Compound	Space group	Case	Theory	Result
BaSrCu2Se2F2	P4mm	N on Se's site, site 1a at 0 0 0.5	r2SCAN with HSE06 band edges	(0/1+) level relative to the valence band maximum 0.34 eV; donor ionization energy (0/1+) 2.19 eV; acceptor ionization energy (1−/0) 1.07 eV; (1−/0) level's depth below the conduction band minimum 1.46 eV
Ga4S7Sn	Pc, no. 7	V_S, site 2a at 0.36 0.42 0.69	r2SCAN with HSE06 band edges	(0/2+) level relative to the valence band maximum 0.80 eV; (0/2+) level's depth below the conduction band minimum 2.45 eV; acceptor ionization energy (1−/0) 2.44 eV; (1−/0) level's depth below the conduction band minimum 0.80 eV; (2−/1−) level relative to the valence band maximum 2.51 eV; (2−/1−) level's depth below the conduction band minimum 0.73 eV